{"formula": "hafnium selenide HfSe3", "sg": "P21/m, No. 11", "xc": "an optimally tuned hybrid (PBE-based)", "tuned share of exact exchange at short range [%]": 28.7, "spread of the Wannier function that it's tuned on [Å²]": 2.66}
{"formula": "barium strontium titanium oxide BaSr3Ti4O12", "sg": "I4mm, No. 107", "xc": "an optimally tuned hybrid (PBE-based)", "tuned share of exact exchange at short range [%]": 22.6, "spread of the Wannier function that it's tuned on [Å²]": 1.40}
{"formula": "Ag2CdGeTeSe3", "sg": "P1", "xc": "an optimally tuned hybrid (PBE-based)", "tuned share of exact exchange at short range [%]": 30.0, "spread of the Wannier function that it's tuned on [Å²]": 2.58}
{"formula": "ordered In0.75Al0.25As", "sg": "P-43m, No. 215", "xc": "an optimally tuned hybrid (PBE-based)", "tuned share of exact exchange at short range [%]": 26.3, "spread of the Wannier function that it's tuned on [Å²]": 3.70}